DFT results

Task: estimate the r²SCAN+rVV10 result for ordered CaTe0.5Se0.5 (space group No. 166).
Answer: ρ 4.14 g/cm^3, energy relative to the most stable decomposition products 21 meV atom⁻¹ and E_coh 4.52 eV per atom

Task: estimate the r2SCAN meta-GGA result for CsCuZrTe3 (space group Cmcm).
Answer: ρ 5.63 g/cm^3, energy relative to the most stable decomposition products -28 meV atom⁻¹ and E_coh 3.83 eV per atom

Q: What does r2SCAN meta-GGA give for Mo2Ta2Mg3Si2N10 (space group No. 164)?
A: The ρ is 7.03 g/cm^3, the E_coh is 5.86 eV per atom and the density of states at the Fermi level is 0.05 per eV per atom.

Q: What does r2SCAN meta-GGA give for MgPtO4H2 (space group No. 12)?
A: The ρ is 6.23 g/cm^3, the energy relative to the most stable decomposition products is -45 meV atom⁻¹ and the E_coh is 4.38 eV per atom.